crystal, space group, system, theory, mean atomic volume [Å^3/atom]
monoclinic MgSnGe₂N₄, Cm, pressure: 5 GPa, PBEsol, 12.8